Computed values

Q: What does rev-vdW-DF2//r2SCAN+rVV10 give for the reaction Ge2H6(g) → GeH3* + GeH3* (dissociative adsorption) at neighbouring atoms of two dimers in one row (bare Ge and bare Ge) on Si(001)-(2×1) with all other surface sites capped by H (2.36 nm² cell) (remark: not checked against measurements)?
A: The ΔE_ads before reaction (negative if bound) is -0.62 eV and the reaction energy with the separated reactants as the zero of energy, to the product is -2.30 eV.

Task: estimate the ωB97M-V//r2SCAN+rVV10 result for the reaction O-H* + HfBr4 → O-HfBr3* + HBr (first ligand exchange) on alpha-cristobalite SiO2 (101) surface, single silanol coverage 4.9 /nm² (1.63 nm² cell) (remark: not checked against measurements).
Answer: ΔE_ads before reaction (negative if bound) -1.19 eV, energy change on going from the separated reactants to the separated products -0.65 eV, overall reaction energy at the best site found, separated reactants to separated products -0.75 eV, reaction energy to the adsorbed product state, referenced to the separated reactants, before desorption -0.89 eV and E_des (product) 0.24 eV

Task: estimate the rev-vdW-DF2//r2SCAN+rVV10 result for the reaction O-H* + SiMe3(NC4H8) → O-SiMe3* + pyrrolidine (first ligand exchange) on hydroxylated m-HfO2(-111) with 2.3 terminal and 2.3 bridging OH groups per nm² (1.31 nm² cell) (remark: not checked against measurements).
Answer: ΔE_ads before reaction (negative if bound) -1.07 eV, energy change on going from the separated reactants to the separated products -0.85 eV, reaction energy to the adsorbed product state, referenced to the separated reactants, before desorption -1.29 eV and E_des (product) 0.43 eV

Q: What does rev-vdW-DF2//r2SCAN+rVV10 give for the etch step (*N)2SiF2 + H2S(g) → (*N)SiF2(SH) + *NH (H2S breaking the Si-N back bond; once the site has reacted with 1 HF; the site also has a dative bond to *NH2) on β-Si3N4(0001) with NH2 and NH coverages of 6.0 and 6.0 nm⁻² (1.50 nm² cell) (remark: not checked against measurements)?
A: The energy of adsorption before reaction (negative = favourable) is -0.38 eV and the product energy minus the sum of the isolated reactant energies is 0.07 eV.